Computed values

TaCoCa₂O₆ in R-3, no. 148, element: Co
functional: r2SCAN+U
principal component of the electric field gradient at the cobalt nucleus: -0.46 10²¹ V/m²
η<sub>Q</sub>(Co): 0.00
absolute value of the ⁵⁹Co quadrupolar coupling: 4.64 MHz
resonance frequency of the highest NQR transition of ⁵⁹Co: 0.99 MHz